Q: What does PBE0-D3(BJ)//ωB97X-D3(BJ) give for the electron-induced dipolar dissociation of gaseous NHBr2 into Br⁻ and NHBr⁺ (remark: not checked against measurements; a ground state's spin is unsure)?
A: The Eth (thermochemical, 0 K) is 8.44 eV.

Q: What does HSE06 hybrid DFT give for C replacing Al in monoclinic Al7BN8 in Cm, #8 (chemically ordered alloy, 4b site, 4 N neighbors, mean bond length 1.90 Å) (remark: this method missed its lab check)?
A: The max. stable charge state q is 1 e and the lowest stable charge state is -1 e.

Q: What does ωB97M-V//ωB97X-D3(BJ) give for gaseous Fe(CO)3⁻ (doublet, anion of: tricarbonyliron) (remark: a ground state's spin is unsure)?
A: The electronic energy of the quartet relative to the doublet is 0.38 eV.

Task: estimate the RPBE result for diffusion of the Al self-interstitial along the coincidence interface of Al3Sc(111) with Ta-terminated WC-type TaN(0001) (surface cell ratio 1:4, misorientation 0°, ε1 = -1.6% and ε2 = -1.6% in TaN) (remark: the same calculation in r2SCAN missed its lab check; an idealized interface).
Answer: segregation energy referenced to the identical defect in bulk Al3Sc (negative values favor segregation) -0.94 eV

Q: What does rev-vdW-DF2 give for dissociation of adsorbed CHNH2 into CHNH* and H* on Si-terminated t-MoSi2(112) (tetragonal) (remark: not checked against measurements; the surface itself rearranges)?
A: The ΔEr (each adsorbed species calculated separately) is -0.22 eV.

Q: What does transition-state theory on r2SCAN+rVV10 give for tricarbonyl(2,3-dimethylbutadiene)ruthenium adsorbed on a full inhibitor layer of acetic acid (bound by AcOH → C2H3O2* + ½ H2; 7.6 per nm²) on bare Ru(0001) slab (surface cell area 1.57 nm², p = 10 Pa) (remark: not checked against measurements; with estimated vibrations)?
A: The log10 of the equilibrium fractional coverage by the intact molecule at 250 °C, ignoring reactions is -11.1.

Task: estimate the LAK + Landauer transport result for oxygen interstitial in an asymmetric Σ27 CSL boundary of fcc rhodium, misorientation angle 35.4°, boundary planes (1 -4 1)/(-11 -4 5) (site no. 3 of 146 in order of increasing energy from a machine-learning potential, 1.09 solutes per nm²) (remark: the same calculation in r2SCAN missed its lab check on pure metals' clean boundaries).
Answer: solute-induced increase in specific grain boundary resistance 0.023 fΩ m², AR 0.455 fΩ m², average probability that an electron coming from the (1 -4 1) grain is reflected 52.2 %, average probability that an electron coming from the (-11 -4 5) grain is reflected 51.8 % and conductance per area from the Landauer formula 1.142 ×10¹⁵ S/m²

Task: estimate the r2SCAN meta-GGA result for Cu diffusion via vacancies in cubic Cu in Fm-3m, #225 (host-atom diffusion) (remark: not checked against measurements).
Answer: Em (3D) 0.81 eV

Q: What does DFT (PBEsol) give for Ta_6 adsorbed on O-for-N substituted TiN(111) (the next N layer fully replaced by O) (lowest-energy geometry found, no chemical reaction with the support) (remark: the same calculation in r2SCAN+rVV10 missed its lab check; a larger cell may hold a lower, longer shape; rests on an intact structure that is metastable against reacting with the surface; an idealized termination)?
A: The average adatom–adatom binding energy per atom of the cluster, isolated-adatom reference (positive = attractive) is 0.11 eV, the energy cost of splitting off one atom as an isolated adatom is 1.22 eV, the ΔE per atom relative to bulk metal is 2.05 eV, the Eb = (E_slab + n E_atom − E_cluster/slab)/n is 6.89 eV and the energy required to break up into separate 3- and 3-atom clusters on the surface is 4.16 eV.

Task: estimate the RPBE//rev-vdW-DF2 result for the reaction Ru(C6H6)(chd)* → Ru(cyclo[CH2CHCHCHCHCH])(C6H6)* + H* on Ru/Si-terminated CsCl-type RuSi(110) (chd: 1,3-cyclohexadiene) (remark: the top lies below the separated reactants or products).
Answer: transition-state energy relative to the gas-phase reactant 0.90 eV

Q: What does ωB97M-V//ωB97X-D3(BJ) give for the gas-phase oxidative addition Rh(EtCp)(CO) + NH3 → RhH(EtCp)(NH2)(CO)?
A: The Eckart tunnelling factor κ at 100 °C for the highest TS is 1.9, the Eckart tunnelling factor κ at 200 °C for the highest TS is 1.5, the Eckart tunnelling factor κ at 300 °C for the highest TS is 1.3 and the Eckart tunnelling factor κ at 400 °C for the highest TS is 1.2.

Task: estimate the r2SCAN meta-GGA result for the Si–vacancy complex (Si_Ga–V_In) in monoclinic InGaZnO4 in P2/m, #10 (row-ordered Ga/Zn, charge state -2, at the In site coordinated by 6 O (2.15–2.21 Å)).
Answer: Bader partial charge q on one oxygen atom lying 1.1 Å from the defect center -1.49 e, Bader partial charge q on one oxygen atom lying 1.9 Å from the defect center -1.49 e, average partial charge from Bader analysis of 2 oxygen atoms 2.7 Å away from the defect center -1.27 e, Bader partial charge q on one indium atom lying 2.8 Å from the defect center 1.96 e, average partial charge from Bader analysis of 2 oxygen atoms 2.9 Å away from the defect center -1.50 e and Bader partial charge q on one oxygen atom lying 3.1 Å from the defect center -1.25 e

Q: What does ωB97M-V/SMD//B3LYP-D4 give for B–O scission by H3PO4(aq) + H3O⁺(aq) in borosilicate glass modeled as the B(OH)2–OSi(OH)3 cluster (3 extra explicit H2O, [preassociated etchant] = 1 M, associative mechanism) (remark: this method missed its lab check)?
A: The electronic energy ΔE of the prereaction complex referenced to the free reactants is -51.6 kJ mol⁻¹, the electronic energy change from the separated reactants to the first transition state (forming the B-O bond) is -23.7 kJ mol⁻¹, the electronic energy of formation of the first intermediate (adduct) from the isolated reactants is -35.5 kJ mol⁻¹, the electronic energy of the second transition state (hydrogen transfer) with respect to the isolated reactants is -9.2 kJ mol⁻¹, the ΔE_elec of INT2 (adduct) vs. separated reactants is -15.7 kJ mol⁻¹ and the TS3 electronic energy (B-O bond breaks, vs. free reactants) is -18.3 kJ mol⁻¹.

Q: What does r2SCAN + spin-orbit coupling + Boltzmann transport with a constant mean free path give for hexagonal Zr2PbC in P6_3/mmc, #194 (r2SCAN-optimized geometry) (remark: the same calculation in r2SCAN missed its lab check; so anisotropic that a polycrystal's value can lie far from the mean)?
A: The apparent carrier concentration from the magnitude of the mean Hall coefficient at 295 K is 1.55 ×10²² cm⁻³ and the Hall mobility μH at 295 K per nanometer of mean free path is 2.72 cm² V⁻¹ s⁻¹.

Q: What does ωB97X-D3(BJ) give for gaseous FeF(CO)4 (name: tetracarbonylfluoroiron)?
A: The Hirshfeld charge on Fe is 0.05 e, the Hirshfeld charge on F is -0.33 e, the algebraically smallest Hirshfeld charge of an individual carbon monoxide ligand is 0.01 e, the maximum Hirshfeld partial charge among the CO ligands is 0.11 e, the spin population (Hirshfeld) of the iron atom is 0.92 and the spin population (Hirshfeld) of the fluorine atom is 0.04.

Task: estimate the PBE0-D3(BJ) on r2SCAN+rVV10 geometries result for the reaction Si-O + HCl → Si-Cl + H-O of one molecule with one Si-O bond in porous methylated silica glass (SiCOH) containing two CH3 groups per three Si (modeled by Si27C18O45H54) (lowest value found among bonds of this type) (remark: the same calculation in r2SCAN+rVV10 missed its lab check on reaction energies; the glass is a bond-switching model).
Answer: energy change on reaction, starting from the free gas and the gas-free glass (negative when favoured) -0.25 eV